Simulation summary

TaAsO₅ (space group P4/nmm), -2.4% uniaxial strain along [110] by r2SCAN meta-GGA → static k value 13.9